First-principles data

Within r2SCAN molecular dynamics, one impact of a neutral 50 eV Ar atom on fluorinated monoclinic HfO2(-111) at a coverage of 18.3 F nm⁻² (incident along the normal, aimed at a point 0.1 Å from the highest atom, which is F, on a line that passes 0.08 Å from F 1.8 Å above the top and 0.69 Å from Hf at the top, slab at 0 K, depths below the host's highest atom, negative above it) (remark: one trajectory, not a mean) is found to have a kinetic energy of the projectile (at 0.8 fs) of 50.00 eV, a kinetic energy of the projectile (at 5 fs) of 49.85 eV, a kinetic energy of the projectile (at 9.2 fs) of 47.79 eV, a kinetic energy of the projectile (at 13.7 fs) of 33.65 eV, a kinetic energy of the projectile (at 17.1 fs) of 15.92 eV and a kinetic energy of the projectile (at 22.4 fs) of 1.70 eV.